| compound | space group | system | functional | E_surf [J m-2] |
|---|---|---|---|---|
| orthorhombic Ti₂BeB₃ | Pmm2 | (111) surface | r2SCAN | 3.03 |
| Ag8In7RhTe8Se8 | C2 | (100) surface | r²SCAN+rVV10 | 0.44 |